First-principles data

compound; symmetry; method; static dielectric constant
Li2NiGe3O8; P4332; r²SCAN+U and HSE06; 8